Within PBEsol, Co4Cu in Cm (-1% uniaxial strain along [100]) is found to have a density of states within about 0.2 eV of the Fermi energy of 0.987 states/eV per atom, a spin polarisation near the Fermi level of -65.96 %, a maximum site-projected spin moment of 1.557 Bohr magnetons, a strain-induced change in total energy of 0.838 meV per atom and a uniaxial stress (+ tensile, − compressive) of -2.569 GPa.
Within r²SCAN, Zr2InS3 in P-3m1 (at 1.5 GPa) is found to have a density of states within about 0.2 eV of the Fermi energy of 0.439 states/eV per atom.
Ni4InBi in F-43m was studied in PBEsol, where its density of states within about 0.2 eV of the Fermi energy equals 0.652 states/eV per atom and its maximum site-projected spin moment equals 0.025 Bohr magnetons.
Within revTPSS, InScO3 in Pm-3m (on the lattice of InAlO3) is found to have a density of states within about 0.2 eV of the Fermi energy of 0.289 states/eV per atom.
Within LDA+SOC, NbW2S6 in P-3m1 (at 3 GPa) is found to have a density of states within about 0.2 eV of the Fermi energy of 0.450 states/eV per atom.
Within LAK, Pd3Ir in C2/c (on the lattice of Pd3Ni) is found to have a density of states within about 0.2 eV of the Fermi energy of 1.255 states/eV per atom.
Within PBE, FeRh2Ni in P-6m2 (remark: doubtful) is found to have a density of states within about 0.2 eV of the Fermi energy of 1.917 states/eV per atom and an average electron speed at the Fermi level of 2.371 10⁵ m/s.
Within revPBE, a 2D sheet of TaSnSSe3 is found to have a density of states within about 0.2 eV of the Fermi energy of 0.397 states/eV per atom.